Calculated properties

[r2SCAN, for the best-conducting or the mean polarisation] delta′-niobium nitride [P6_3/mmc]: interband onset energy (interband ε₂ = 1, best-conducting or average polarisation) = 0.59 eV
[r2SCAN, for the best-conducting or the mean polarisation] L21 AlZrCu2: interband onset energy (interband ε₂ = 1, best-conducting or average polarisation) = 0.58 eV
[r2SCAN, for the best-conducting or the mean polarisation] Sr2CoO4 [I4/mmm]: interband onset energy (interband ε₂ = 1, best-conducting or average polarisation) = 0.59 eV
[r2SCAN, for the best-conducting or the mean polarisation] SnZnLa [P6_3/mmc]: interband onset energy (interband ε₂ = 1, best-conducting or average polarisation) = 0.53 eV